DFT results

We ran harmonic transition-state theory on rev-vdW-DF2 on the elementary step NiCl₂* → NiCl* + Cl* on the Si termination of NiSi₂(111) at 7.8 nm⁻² H precoverage (periodic surface cell of 1.15 square nanometres) (remark: this method missed its lab check on clean surfaces' barriers; the layer rearranges into a higher form than its reference, and a lower one may exist; it may split as it lands) and found that its log10(k_f/s⁻¹) at 200 °C is 8.0, its log10(k_f/s⁻¹) at 300 °C is 8.8 and its log10(k_f/s⁻¹) at 400 °C is 9.3.